We ran DFT-HSE06 on a (11-20)-oriented ordered CdS0.4Se0.6 surface (R3m, no. 160) (8.5 Å thick) and found that its computed energy band gap is 2.36 eV.